Calculated properties

Formula  Space group  Case  Method  Result
In₄Ga₂Te₃Se₃  P3m1  -  r2SCAN+D3(BJ)  cell volume per atom 30.8 Å³/atom
FePd₆Ir  P4/mmm  -  LDA  magnetic moment per atom 0.46 μB per atom
C₁₀H₈Cl₂F₂N₂Pt  P1̄  at p = 1 GPa  r2SCAN+D3(BJ)  lowest zone-center optical phonon frequency (negative if imaginary) 66.82 cm-1
Rh₃CuZn₄  Cmcm  -  r2SCAN  cell volume per atom 13.2 Å³/atom